DFT (PBEsol) run on CaCoCuSi2 (I-4m2) finished: lowest optical phonon frequency at Γ (imaginary shown as negative) = 143.4 1/cm
PET-OMat-S (machine-learned potential) run on Er3PbB (Pm-3m) finished: lowest optical phonon frequency at Γ (imaginary shown as negative) = 69.99 1/cm
PET-OMAD-S (machine-learned potential) run on Hf2AlN (R3m) finished: lowest optical phonon frequency at Γ (imaginary shown as negative) = 110.0 1/cm
PET-OMat-S (machine-learned potential) run on MnCo2Al5 (I4/mmm) finished: lowest optical phonon frequency at Γ (imaginary shown as negative) = 147.6 1/cm